Calculated properties

Si-terminated Ge(001)-(2×1), clean apart from the reaction site, with Si as the top atomic layer, reaction H* + H* → H2(g) (recombinative desorption) at the two atoms of one dimer (Si-H and Si-H), 2.56 nm² cell | transition-state theory on rev-vdW-DF2//r2SCAN+rVV10 (remark: r2SCAN+rVV10 missed its lab check on barriers) | log10 of the rate constant in s⁻¹ at 300 °C: -5.7 | log10 of the rate constant in s⁻¹ at 400 °C: -2.9 | log10 of the rate constant in s⁻¹ at 500 °C: -0.7
(001)-(2×1) surface of Si, clean away from the reaction site, reaction OH* → O* + H* (decomposition of an adsorbed fragment; the group's H moves to a surface Si atom that is two bonds from its site, and its O atom bonds to a surface Si atom that is bonded to its site) at the two atoms of one dimer (Si-OH and Si-H), 2.36 nm² cell | transition-state theory on r2SCAN+rVV10 (remark: this method missed its lab check on barriers; a spin crossing wasn't calculated; its electronic state is in doubt) | log10 k$_{IS}$→TS (k in s⁻¹, IS = start of the path) at 400 °C: 1.0 | log10 k$_{IS}$→TS (k in s⁻¹, IS = start of the path) at 600 °C: 3.6 | log10 k$_{IS}$→TS (k in s⁻¹, IS = start of the path) at 800 °C: 5.3 | log10 k$_{IS}$→TS (k in s⁻¹, IS = start of the path) at 1000 °C: 6.4
hydroxylated (101) surface of α-cristobalite SiO$_2$, 4.9 OH nm⁻², all single silanols, reaction O-MoCl4* + H2O + H2O → O-MoCl3(OH)* + HCl + H2O (co-reactant's ligand exchange; following O-H* + MoCl5 → O-MoCl4* + HCl; the grafted Mo is bonded to one O of the surface), 1.63 nm² cell | transition-state theory on HSE06-D3(BJ)//r2SCAN+rVV10 with a CCSD(T) cluster correction (remark: r2SCAN+rVV10 missed its lab check on barriers; the products lie above the transition state; the saddle may be that of another motion) | log10 k$_{int}$ (k$_{int}$ in s⁻¹, from an intermediate) at 100 °C: 4.6 | log10 k$_{int}$ (k$_{int}$ in s⁻¹, from an intermediate) at 200 °C: 6.7 | log10 k$_{int}$ (k$_{int}$ in s⁻¹, from an intermediate) at 300 °C: 8.1 | log10 k$_{int}$ (k$_{int}$ in s⁻¹, from an intermediate) at 400 °C: 9.1
β-Si$_3$N$_4$(0001) surface with 6.0 NH$_2$/nm² and 6.0 NH/nm², reaction N-BCl2* + NH3 + NH3 → N-BCl(NH2)* + NH3·HCl (co-reactant's ligand exchange; following N-H* + BCl3 → N-BCl2* + HCl; the grafted B is bonded to one NH of the surface), 1.50 nm² cell | transition-state theory on HSE06-D3(BJ)//r2SCAN+rVV10 (remark: r2SCAN+rVV10 missed its lab check on barriers; the products lie above the transition state) | log10(k/s⁻¹) from the adsorbed state at 100 °C: 7.8 | log10(k/s⁻¹) from the adsorbed state at 200 °C: 8.8 | log10(k/s⁻¹) from the adsorbed state at 300 °C: 9.5 | log10(k/s⁻¹) from the adsorbed state at 400 °C: 10.0